First-principles data

- NbNi (space group Pmma), -1.2% uniaxial strain along [001]: r²SCAN theoretical bandgap energy 0.00 eV
- Ni3Al5 (space group Cmmm): GGA-PBEsol theoretical density 5.083 g cm⁻³, average nearest-neighbor distance ⟨d_NN⟩ 2.513 Å, unit-cell edge length a 6.803 Å, lattice parameter b 7.800 Å, cell length c 3.830 Å, average distance from the Ni site to its 12 nearest neighbors 2.630 Å
- C2Cl4N3P (space group Cmcm), at 0.5 GPa: MS0 (remark: doubtful) average electron effective mass 4.33 m₀
- Cs₂Ag₂HfSe₄ (space group No. 21): PET-OMat-S (machine-learned potential) B_0 19 GPa